compound & space group & case & theory & specific surface energy [J/m2] \\
\hline
As1 Ga3 In2 Sb4 & R3m & (112̄0) face, 8.8 Å film & PET-MAD-S 1.6 (machine-learned potential) & 0.5 \\